DFT results

NaEuFeH6 (#216) by r²SCAN → E_form -0.38 eV/atom
Fe2Co2Ni3 (#12) by r²SCAN → V/N 11.1 A^3/atom
YGe (Cmcm) by r²SCAN → (ρλ)_max (worst transport axis) 32.0 ×10⁻¹⁶ Ω m², spin polarization of the current -4 %
LiBa2AgP2 (#187) by r2SCAN+rVV10 shifted to the HSE06 gap → long-wavelength refractive index 2.96, ε_∞ 8.78, index of refraction at 589 nm 3.82, birefringence in the long-wavelength limit 0.162, birefringence Δn at 589 nm 0.362, direct absorption onset at α = 1 μm⁻¹ 1.65 eV
MgTi2CoIr2Ga2 (P-4m2) by r²SCAN → electronic density of states at the Fermi level N(E_F) 0.45 per eV per atom
EuCu4P3 (#123) by r²SCAN → interband contribution to ε_2 at 3 eV 16, interband contribution to ε_2 at 5 eV 8.6
Ba2PdSn6 (#164) by r²SCAN → Fermi-level DOS projected onto Ba 5d orbitals (per eV per Ba atom) 0.22, Fermi-level DOS projected onto Pd 4d orbitals (per eV per Pd atom) 0.16, Fermi-level DOS projected onto Sn 5s orbitals (per eV per Sn atom) 0.061, Fermi-level DOS projected onto Sn 5p orbitals (per eV per Sn atom) 0.36
SrPtCl6 (C2/c) by r2SCAN+rVV10 → energy above hull (E_hull) 0.0 meV atom⁻¹, cohesion energy 3.54 eV/atom, mass density 4.14 g/cm³, formation energy per atom including spin-orbit coupling -1.558 eV/atom
BiMg2VO6 (#62) by r²SCAN → energy above hull (E_hull) 4 meV atom⁻¹, cohesion energy 5.22 eV/atom, mass density 5.09 g/cm³, formation energy per atom including spin-orbit coupling -2.439 eV/atom [measured: BiMg2VO6 (Cmcm): density = 5.093 g/cm³ (single crystal, calculated from X-ray cell, single-crystal X-ray diffraction)]
Cs5NiAs2 (Cmcm) by HSE → calculated direct gap E_g^dir 0.93 eV
Cs2HgMnBr6 (#225) by r2SCAN+U+rVV10 → electron effective mass m* 0.21 m₀
strontium tungstate (SrWO4) (#125) by r²SCAN → hole effective mass m_h* in the (001) plane 2.7 m₀, c-axis hole mass m_h,c 14 m₀